DFT results

With r²SCAN+rVV10, we obtain for AgYTe2 (space group #156) an E_form of -1.1 eV per atom. Calculations on Fe3MnO5 (space group #63) with r²SCAN+U yield an E_form of -1.7 eV per atom. With r2SCAN meta-GGA, we obtain for GaMgF3 (space group #160) an E_form of -2.9 eV per atom. Calculations on Os3H (space group R-3c) with r2SCAN meta-GGA yield an E_form of 0.3 eV per atom. With r²SCAN+rVV10, we obtain for Ag3Ba6TlTe14 (space group #193) an E_form of -1.2 eV per atom. Calculations on Ni3Fe (space group #194) with r2SCAN meta-GGA yield an E_form of -0.1 eV per atom. With r²SCAN+rVV10, we obtain for K2Cd2W2Te4Br3Cl3 (space group P-3) an E_form of -1.0 eV per atom. With r²SCANh, we obtain for AuCoO2 (space group #194) an E_form of -0.9 eV per atom. Calculations on MgTaOsGa (space group F-43m) with r2SCAN meta-GGA yield an E_form of -0.2 eV per atom. With r2SCAN meta-GGA, we obtain for PbNiCe (space group #216) an E_form of -0.5 eV per atom. With r²SCAN+rVV10, we obtain for PbBaCs2F6 (space group #14) an E_form of -3.2 eV per atom. Calculations on Co5FeW3Ti3CaNa2As9 (space group #157) with r2SCAN meta-GGA yield an E_form of -0.5 eV per atom. With r2SCAN meta-GGA, we obtain for Co2LaCaH6 (space group #225) an E_form of -0.5 eV per atom. Calculations on Mg2Bi4NaO4F9 (space group #36) with HSEsol yield an E_form of -2.5 eV per atom. With rev-vdW-DF2, we obtain for SnLi (space group #63) an E_form of -0.3 eV per atom. In the lab, SnLi (ζ) shows a formation enthalpy of -70.2 kJ/mol. With r²SCAN+rVV10, we obtain for HgPtTe2Cl2 (space group P-3m1) an E_form of -0.6 eV per atom. With r²SCAN+rVV10, we obtain for NiNb8PTe8 (space group Pba2) an E_form of -0.6 eV per atom. With r²SCAN+rVV10, we obtain for Y3Te4 (space group Pm-3m) an E_form of -1.6 eV per atom. Calculations on In6WO12 (space group R-3) with r2SCAN meta-GGA yield an E_form of -1.9 eV per atom. Calculations on barium cuprate (space group #63) with r²SCAN+U yield an E_form of -1.9 eV per atom. With r2SCAN meta-GGA, we obtain for ordered Hg0.25Zn0.75Sb2 (space group #4) an E_form of 0.0 eV per atom. Calculations on K3Te4O12 (space group #123) with r2SCAN meta-GGA yield an E_form of -1.2 eV per atom. Calculations on Ba3BN3 (space group P63/m) with r2SCAN meta-GGA yield an E_form of -0.9 eV per atom. Calculations on PtSr2P2 (space group #71) with r²SCAN+rVV10 yield an E_form of -1.2 eV per atom.